We ran DFT (PBEsol) on MoNbO8V2 (Cmmm, orthorhombic) (+0.8% uniaxial strain parallel to [001]) and found that its density of states within about 0.4 eV of the Fermi level is 0.515 states/eV per atom, its spin polarisation near the Fermi level is 44.04 %, its largest spin moment on one atom is 1.313 μB, its energy relative to the unstrained cell is 0.465 meV/atom and its uniaxial stress, positive in tension is 2.063 GPa.